Q: What does HSE06 hybrid DFT give for SiC in I2_12_12_1, No. 24 (+1% (001) biaxial strain)?
A: The theoretical direct gap E_g,dir is 0.165 eV.
As measured, unstrained SiC (3C, F-43m) has a smallest direct gap of 6.0 eV (298 K).

Task: estimate the DFT (PBEsol) result for the Ti-Ir-Cu compound Ti4IrCu3 in P4mm, No. 99.
Answer: wavenumber of the lowest-lying optical phonon at the Brillouin zone centre (negative if imaginary) 50.75 cm^-1

Q: What does SevenNet-l3i5 (machine-learned potential) give for the titanium indium antimonide Ti6InSb2 in P-62m, No. 189 (remark: doubtful: it relaxed to a cell whose proportions differ from the given one's by over 8%)?
A: The volume is 18.9 Å3/atom.

Task: estimate the PET-MAD-S 1.6 (machine-learned potential) result for V2AlC MAX phase in P63/mmc (-2% uniaxial strain along [11-20]).
Answer: wavenumber of the lowest-lying optical phonon at the Brillouin zone centre (negative if imaginary) 106.0 cm^-1

Task: estimate the DFT-LDA result for Hf5TiS6 in P-62m.
Answer: density of states within about 0.4 eV of the Fermi energy 0.160 states/eV per atom

Q: What does r2SCAN meta-GGA give for the La-Pd-Cu compound La2PdCu in P4/mmm, No. 123?
A: The volume is 24.5 Å3/atom.

Task: estimate the rigid-ion Morse (force field) result for NiAs-type BaO in P63/mmc (+1.2% uniaxial strain along [1-100]).
Answer: wavenumber of the lowest-lying optical phonon at the Brillouin zone centre (negative if imaginary) 84.17 cm^-1

Task: estimate the HSE06 hybrid DFT result for GaAl3N3As in P3m1, No. 156 (-2.4% (0001) biaxial strain).
Answer: wavenumber of the lowest-lying optical phonon at the Brillouin zone centre (negative if imaginary) 50.32 cm^-1

Q: What does PET-OMAD-S (machine-learned potential) give for the Zr-Pt-Pd-Al compound Zr2PtPdAl2 in P-6m2, No. 187?
A: The enthalpy of formation is -0.86 eV/atom.

Q: What does PET-OMAD-S (machine-learned potential) give for Hg5Se2Te3 in I-4m2 (remark: without LO-TO splitting)?
A: The top zone-centre optical mode is 153 cm^-1.

Task: estimate the LAK result for the sodium lithium selenide NaLi2Se9 in Imm2, No. 44 (remark: doubtful: it includes the strain energy of another functional's geometry).
Answer: enthalpy of formation -0.41 eV/atom

Q: What does WC give for LaInSeS in Pm?
A: The enthalpy of formation is -1.41 eV/atom.

Task: estimate the r2SCAN meta-GGA result for Na2LaBiTeS3 in Pm, No. 6 ([001] axis strained uniaxially by +1%).
Answer: ΔE vs. the undeformed cell 0.475 meV per atom and tension-positive uniaxial stress 0.567 GPa

Q: What does r2SCAN meta-GGA give for the lanthanum yttrium molybdenum nitride LaYMo2N6 in Amm2, No. 38?
A: The volume is 14.4 Å3/atom.

Task: estimate the HSE06 hybrid DFT result for MgSbS in Pmn21.
Answer: theoretical band gap 0.00 eV

Task: estimate the DFT (PBEsol) result for ordered BaSe2.5S0.5 in C2, No. 5.
Answer: volume 30.2 Å3/atom

Q: What does DFT (PBEsol) give for ordered In0.25Ga0.75As in I-42m, No. 121 (at 3 GPa) (remark: without LO-TO splitting)?
A: The top zone-centre optical mode is 280 cm^-1.

Task: estimate the WC result for the Co-Rh compound Co4Rh in I4/m, No. 87 (+1% (001) biaxial strain).
Answer: density of states within about 0.2 eV of the Fermi energy 1.266 states/eV per atom, spin polarisation near the Fermi level -64.05 % and highest spin moment of any atom 1.797 Bohr magnetons

Q: What does MACE-MPA-0 (machine-learned potential) give for Co5Si in P2/m?
A: The volume is 10.7 Å3/atom.

Q: What does r2SCAN meta-GGA give for K3NaTe4O10 in Pm, No. 6?
A: The enthalpy of formation is -1.29 eV/atom.

Task: estimate the HSE06 hybrid DFT result for Ni2B in I4/mcm (remark: without LO-TO splitting).
Answer: top zone-centre optical mode 459 cm^-1

Task: estimate the MACE-MPA-0 (machine-learned potential) result for KTlCu4Nb2S8 in Pm, No. 6 (+1% (100) biaxial strain).
Answer: ΔE vs. the undeformed cell 0.642 meV per atom and average in-plane normal stress (+ tensile, − compressive) 0.405 GPa

Task: estimate the rev-vdW-DF2 result for the zirconium sulfide ZrS3 in P2_1/m, No. 11.
Answer: theoretical direct gap E_g,dir 1.189 eV
Experiment gives it a smallest direct gap of 2.57 eV (ZrSe3 type, single crystal, E perpendicular to b, optical absorption).

Task: estimate the vdW-DF2 result for BiSbS2Te in P2/m, No. 10 (remark: doubtful).
Answer: hole eff. mass (directional harmonic avg.) 0.603 m₀

Q: What does MS-PBEl give for 211 MAX phase Ta2AlC (-1% (11-20) biaxial strain)?
A: The volume is 14.1 Å3/atom.

Q: What does AM05 give for the barium strontium ruthenium oxide Ba2SrRuO6 in R-3, No. 148 (remark: not the ground state)?
A: The magnetic moment is 0.20 μ_B/atom.

Task: estimate the TM result for the iridium silicide IrSi2 in Pnnm, No. 58.
Answer: enthalpy of formation -0.44 eV/atom

Q: What does HSE06 hybrid DFT give for the magnesium gallium tin nitride MgGa2SnN4 in I-42m, No. 121?
A: The enthalpy of formation is -0.42 eV/atom.

Task: estimate the PET-MAD-S 1.6 (machine-learned potential) result for ZnAlAsS in R3m, No. 160.
Answer: wavenumber of the lowest-lying optical phonon at the Brillouin zone centre (negative if imaginary) 72.82 cm^-1

Task: estimate the HSE06 hybrid DFT result for MgCd3SeSTe2 in Pm, No. 6.
Answer: enthalpy of formation -0.80 eV/atom

Q: What does PET-OMat-S (machine-learned potential) give for the rubidium yttrium indium fluoride RbYIn2F6 in R3, No. 146?
A: The volume is 23.5 Å3/atom.

Q: What does r2SCAN meta-GGA give for the Mg-Pd-Ga compound MgPd2Ga in Cmcm, No. 63?
A: The bulk resistivity at room temperature is 11.7 μΩ·cm.